Calculated properties

crystal  space group  system  functional  remark  result
zirconium trialuminide  I4/mmm  isolated [110] nanowire with a diameter of 0.96 nm, made, D0₂₃-type, 24 atoms per period along the axis, Al₁₈Zr₆  PBEsol on rescaled r²SCAN geometries  not checked against measurements  excess energy over the bulk crystal (0 K) 0.808 eV/atom; excess energy per nominal surface area (0 K) 1.82 J/m²
hafnon (hafnium silicate)  -  Al replacing Si neighboring H at an interstitial site, q = -1, S = 1/2, approximately C1 symmetry  r²SCAN on HSE06 geometries  this charge is never the stable one  net spin on all the Al atoms 0.00 electrons; net spin on all the H atoms 0.59 electrons; net spin on all the Hf atoms 0.02 electrons; net spin on all the O atoms 0.39 electrons; net spin on all the Si atoms 0.00 electrons
MgZnO₂ (Pmc2₁) with 6.25% Cl substitution for O (2.6×10²¹ cm⁻³)  -  ordered alloy, periodic array of neutral dopants, site beside 2 Mg and 2 Zn, at the undoped r2SCAN lattice, site symmetry m  r2SCAN  not checked against measurements; another form is close in energy, and other methods may prefer it  mean nearest-neighbor distance of Cl 2.407 Å; shortest nearest-neighbor distance of Cl 2.377 Å; longest nearest-neighbor distance of Cl 2.489 Å; displacement of Cl from the lattice site 0.12 Å; mean nearest-neighbor distance of the replaced atom in the undoped host 1.977 Å; mean linear lattice strain if the cell were freed 1.560 %
H-terminated InN(0001) apart from the reaction site  -  reaction SiH2(g) + NH2* → NH(SiH3)* (insertion in a surface bond) at a surface In atom, θ(H) = 3/4, H adsorbed on a neighbouring In atom, in-plane cell area 1.30 nm²  r²SCAN+rVV10  the surface rearranged as it relaxed  length of the new Si-N bond in the product 1.69 Å; length of the new Si-H bond in the product 1.48 Å
wurtzite beryllium oxide  P6₃mc  B replacing Be, q = +1  r²SCAN + T-matrix  not checked against measurements; the defect's scattering is probably a little low; a charged defect's resonance can depend on the cell's size  lowest resonant phonon-scattering frequency (sharp or broad, from the scattering phase shifts) 17 THz
wurtzite GaN co-doped with Zn (8.33% of cation sites) and Zr (8.33% of cation sites)  -  (0001) film with εxx = εyy = -2% in the film plane, one Ga₄₀Zn₄Zr₄N₄₈ SQS supercell, all dipoles reversed together via the layered hexagonal structure  PBEsol  not checked against measurements  switching barrier 522.4 meV per formula unit; energy of the reversed state relative to the start, with the dopants left in place 2.1 meV per formula unit; spontaneous polarization (half the charge switched along c) 136.0 μC/cm²
InGaZnO₄ (amorphous, quench rate = 3 K/ps)  -  15 O atoms (those within 4 Å of the defect) at an O vacancy holding one H (charge -1; as H on metal; the missing O was bonded to 1 In, 1 Ga and 2 Zn; nearest metals Zn at 1.3 Å, Ga at 1.9 Å, Zn at 1.9 Å, In at 2.6 Å and Ga at 3.2 Å)  r2SCAN  not checked against measurements; a learned potential made the glass; it may ionize in a larger cell; metals trap two of the electrons, and in HSE06 such forms are almost never as stable as charge +1; without the cell's charged background, about 0.2 eV higher per unit of positive charge  mean initial-state O 1s binding-energy shift (relative to the same atoms without the defect) -0.05 eV
silicon (100) surface in the 2×1 reconstruction with one hydrogen atom at each end of every dimer  -  etch step (*Si)2(*SiH)SiH + Br(g) → (*Si)2(*SiH)Si• + HBr(g) (Br• taking H), 1.18 nm² surface cell  rev-vdW-DF2//r²SCAN+rVV10  r2SCAN+rVV10 missed its lab check on barriers; a barrierless path may exist; a lower path may exist; semilocal DFT tends to lower or remove radicals' barriers; the saddle may be that of another motion; without the halogen atom's spin-orbit coupling  transition-state energy (relative to the separated reactants) -0.87 eV
Ge(001)-2x1:H  -  reaction AsH3(g) + H* → AsH2* + H2(g) (exchange with a surface group; the two bonds swap partners) at a surface Ge atom, 2.56 nm² surface cell  ωB97M-V//r²SCAN+rVV10  not checked against measurements  adsorption energy before reaction (negative if bound) -0.27 eV; reaction energy (from the separated reactants to the separated products) -0.45 eV; reaction energy (from the separated reactants to the adsorbed products, before desorption) -0.49 eV; desorption energy of the gaseous product 0.04 eV
HfO2  Pca21  F on O's site next to Si on Hf's site, charge 0, spin 1/2, on the O site with 3 Hf at a mean 2.10 Å, about C1 symmetry, nucleus: Si with 3 O at 1.69 to 1.72 Å, part of the defect and with the most spin  DD-PBE0 on HSE06 geometries  this charge is never the stable one; the electron may be partly the host's own; the isotropic part lacks core polarization  isotropic ²⁹Si hyperfine coupling a -1695 MHz; axial ²⁹Si hyperfine coupling b (A∥ = a + 2b) -57.3 MHz
heavily bromine-doped SnO₂ (P42/mnm) with 1.04% oxygen-site substitution (5.7×10²⁰ cm⁻³)  -  periodic dopants (q = 0, site sym. mm2), undoped r2SCAN cell, w/o SOC  r2SCAN  the same calculation in HSE06 missed its lab check; another form is close in energy, and other methods may prefer it  Fermi level above the valence band edge 2.665 eV; rise of the absorption edge 1.007 eV; optical effective mass of the electrons 0.347 m_e; unscreened plasma energy 1.51 eV
clean Ir(111) surface  -  band of the rock of CH3 bonded to Pt (mixed with the bend of CH bonded to two C and Pt; 5 modes per cell) at the reacting site after the step Pt(MeCp)Me3 → Pt(MeCp)Me2* + Me*, cell area 1.0 nm²  rev-vdW-DF2  such values missed their lab check in r2SCAN+rVV10; other bonds also changed, which the equation doesn't show; the product may have lower forms  harmonic wavenumber (intensity-weighted mean) 787 cm-1
interstitial O near the interface of amorphous ZrO2 on amorphous Al2O3  -  5.5 Å into the amorphous Al2O3 from interface 1, bonded to 2 Al + 1 O at charge 0, bonded to 4 Al at charge -2  HSE06  one site in one model; includes a wider rearrangement of the stack; not converged with the cell's size; this method missed its lab check  transition level above valence band of amorphous ZrO2 (0/-2) 1.78 eV; transition level below conduction band of amorphous ZrO2 (0/-2) 3.28 eV; transition level above valence band of amorphous Al2O3 (0/-2) 1.64 eV; transition level below conduction band of amorphous Al2O3 (0/-2) 3.80 eV
gallium phosphide  -  As replacing Ga, charge +2, atom: As with 4 P at 2.35 Å, part of the defect  r2SCAN  metastable, as the same atoms form a lower defect  Bader charge of As (ground state) 0.25 e
amorphous-phase As₂Se₃  -  reaction Se-Se + H2O → Se-OH + H-Se of one molecule with one Se-Se bond, at one 2.46 Å bond picked for a low transition state, with the attacked Se bonded to 1 As and 1 Se, and the leaving Se to 1 As and 1 Se at an angle of 80° to the bond, before the molecule comes  r²SCAN+rVV10  a learned potential made the glass  Bader charge of the attacked Se -0.12 e; Bader charge of the leaving Se -0.25 e
amorphous Al2O3 on amorphous InGaZn4O7  -  Zn atom (bonded to 3 O at 1.88 Å; 2.6 Å from the defect's centre; 2.7 Å into the amorphous InGaZn4O7 from the interface) at an O vacancy (charge +2; 1.4 Å into the amorphous InGaZn4O7 from the interface) in a stack  HSE06 ΔSCF  atoms' shifts narrowly missed their lab check; one small model of the interface  core-level Zn 2p binding-energy shift (relative to the mean line inside the amorphous InGaZn4O7 without the defect) 1.14 eV
SiBr₃OH···H₂O precursor complex on the gas-phase protolysis pathway to SiBr₂(OH)₂ + HBr  -  singlet spin state  ωB97X-D3(BJ)  -  entropy at 298 K and 1 bar relative to the separated reactants -129.2 J/(mol K); total Hirshfeld charge on the first reactant's atoms -0.10 e
intermediate in the aqueous cleavage of the Si-Si bond of SiH3-SiH3 (a cluster model of silicon) by F⁻  -  no further explicit waters, etchant at 1 mol/L, associative path; at this point: adduct  ωB97M-V/SMD//B3LYP-D4  -  Si-Si Wiberg bond order (bond to the leaving group) 0.82; intrinsic atomic orbital charge on the central Si 0.71 e; intrinsic atomic orbital charge on the leaving Si 0.17 e; Si-F Wiberg bond order (new bond) 0.34
Co  Fm-3m  interstitial Br, ferromagnetic, another low site, Br takes a site of Co and pushes that atom out, Br next to 9 Co, host Co displaced off the lattice sites, 0.48 Å from the nearest ideal Co site  PBEsol on rescaled RPBE geometries  not checked against measurements; the small cell strains the interstitial, raising its energy  relative energy (above RPBE's most stable site, which has Br next to 6 Co, host Co displaced off the lattice sites; without zero-point energy) 0.17 eV
ordered Hf₀.₅Zr₀.₅O₂  Pc  C replacing O neighboring H at an interstitial site, at an O site coordinated by 1 Hf and 2 Zr (mean distance 2.11 Å), magnetic moment 0 μB in charge state +3 and 1 μB in charge state +2, metastable configuration in charge state +2  DD-r²SCAN  it has rearranged away from the named sites; one charge is never the lowest (negative U)  mass-weighted displacement ΔQ between the charge states (+3/+2) 4.11 amu^½ Å; largest displacement of an atom between the charge states (+3/+2) 0.45 Å
free-standing (001) slab of monoclinic (P21/c) HfO₂ with 6 cation layers  -  2x1 cell, bare film, Ce-doped at 1 Hf sites, cell area 53 Å², dopants at the surface cation sites  r²SCAN+rVV10  not checked against measurements  mean change on doping in the bond vectors of cation layer 1 (counted from the face near the dopants) 0.17 Å; mean change on doping in the bond vectors of cation layer 2 (counted from the face near the dopants) 0.05 Å; mean change on doping in the bond vectors of cation layer 3 (counted from the face near the dopants) 0.02 Å; mean change on doping in the bond vectors of cation layer 4 (counted from the face near the dopants) 0.01 Å; mean change on doping in the bond vectors of cation layer 5 (counted from the face near the dopants) 0.01 Å; mean change on doping in the bond vectors of cation layer 6 (counted from the face near the dopants) 0.01 Å
non-crystalline Ga-Zn oxide of metal composition Ga:Zn = 2:1  -  O atom (neighbours Ga at 1.83 Å (which has 4 O), Ga at 1.86 Å (4 O), Zn at 1.89 Å (4 O)), quenched sample no. 5, free of defects, convolved with a 1 eV broadening function, energies calibrated on the observed peak of ZnO  r²SCAN with a full core hole  not checked against measurements; a learned potential made the glass  peak cross-section of the O K-edge absorption (1st of 3 peaks) 1.33 Mb; peak cross-section of the O K-edge absorption (2nd of 3 peaks) 1.28 Mb; peak cross-section of the O K-edge absorption (3rd of 3 peaks) 0.46 Mb
interstitial Ga in low-density vitreous SiO₂  -  charge state q = 0, lowest-energy site per supercell, averaged over supercells  r2SCAN  not checked against measurements; the glass is a bond-switching model  solution energy (against bulk Ga) 2.54 eV; solution energy (against a free Ga atom) -0.30 eV
aqueous [Sn(C2H3N3)2(H2O)3]²⁺  -  roughly square pyramidal, singlet, ligand bound by 2 ring N, protonated at ring N ×2; ligand, in any protonation state: 1,2,4-triazole  B3LYP-D4/C-PCM with no outer waters  -  shortest bond length from Sn to the ligand's ring N 2.331 Å; longest bond length from Sn to the ligand's ring N 2.403 Å; shortest bond length from Sn to water 2.461 Å; longest bond length from Sn to water 2.776 Å